A neutral Zn vacancy in Zr2Cu2Zn (space group P4/mbm) (30-atom cell, from the pure elements) was studied in PBEsol, where its formation energy equals 2.74 eV.
Within MACE-MPA-0 (machine-learned potential), CaLaInGa (space group F-43m) is found to have a formation energy of -0.51 eV/atom.
Within r²SCAN, the (001) surface plane of trinickel aluminide (space group Pmmn) (film 12.8 angstroms in thickness) is found to have a work function of 4.86 eV.
Within HSE12, Ca3Mg2Ag (space group C2/m) is found to have a density of states within about 0.4 eV of the Fermi level of 0.607 states/eV per atom.
Within r²SCAN, the (0001) surface plane of Cu2Sn3 (space group P63/mmc) (film 12.6 angstroms in thickness) is found to have a surface energy of 0.66 J/m2.
Within r2SCAN+SOC, silicon-site indium in LuAuSi (space group P-6m2) (substitution level 1/8) is found to have a density of states within about 0.4 eV of the Fermi level of 0.178 states/eV per atom.
Au substituting for Cd (site 4 of 4) in Cd4ZnS4Te (space group R3m) (1 in 16) was studied in r2SCAN+D4, where its substitution energy equals 2.36 eV.
The (111) surface plane of ceria (cerium dioxide) (space group Fm-3m) (film 12.5 angstroms in thickness) was studied in optB88-vdW, where its electron affinity equals 5.27 eV. As measured, CeO2 (Fm-3m) has an electron affinity of 4 eV (from conduction band minimum versus vacuum).
Within PBEsol, the (11-20) surface plane of Rb2K2CdP2 (space group R-3m) (film 5.8 angstroms in thickness) is found to have an ionization energy of 1.99 eV.
Within HSE06, the (10-10) surface plane of Ti2Cu3Al (space group P63/mmc) (film 8.5 angstroms in thickness) is found to have a net magnetic moment of 0.54 μB/atom.
Within SevenNet-l3i5 (machine-learned potential), a neutral gold antisite on the palladium site in Ca4Pd2Au (space group R-3m) (pure-element reservoirs, 28-atom supercell) is found to have a formation energy of -0.35 eV.
The (100) surface of Sc3NiZn2 (space group Cmmm) (11.6 Å film) was studied in HSE06, where its calculated band gap equals 0.00 eV.
The (10-10) surface plane of BaRhPt2Ga4 (space group R-3m) (film 3.7 angstroms in thickness) was studied in HISS (remark: doubtful), where its density of states within about 0.2 eV of the Fermi level equals 0.467 states/eV per atom.
Within HSE06, a neutral Ga vacancy (site 7 of 8) in a sheet of Ga4Te2SeS (32-atom cell, from the pure elements) (remark: doubtful: it includes the strain energy of another functional's geometry) is found to have a formation energy of 2.91 eV.
Within LDA, CaPtSiGe2 (space group I4mm) is found to have a density of states within about 0.2 eV of the Fermi level of 0.326 states/eV per atom.
Within MACE-MPA-0 (machine-learned potential), the (001) surface plane of La3GeS2 (space group Immm) (film 12.5 angstroms in thickness) is found to have a surface energy of 0.77 J/m2.